Formula  Space group  Case  Method  Remark  Highest-frequency Γ mode without LO–TO splitting [1/cm]
SnAs₂Se₂Te₂  R3m  at the lattice parameters of SnSb₂Se₂Te₂  r²SCAN+rVV10  without LO-TO splitting  179
In₅NP₂As₂  R3m  at a pressure of 3 GPa  DFT (r2SCAN)  without LO-TO splitting  526